Simulation summary

Within PBEsol, CuFe₂Pd₄Pt (Cmmm) (at p = 12 GPa) is found to have a N(E) within ~0.2 eV of EF of 0.678 states/eV per atom, a spin polarisation near the Fermi level of -33.71 % and a highest spin magnetic moment among all atomic sites of 3.166 Bohr magnetons.